formula; symmetry; method; result
LiGa2SbTe2; I-4m2; HSE06; computed least direct gap 1.12 eV
NaLi2Zr3Se4S2; Fddd; r²SCAN; "density 4.89 g/cm³; energy above competing phases 97 meV/atom; cohesive energy 4.65 eV/atom; states at Fermi level 0.38 per eV per atom"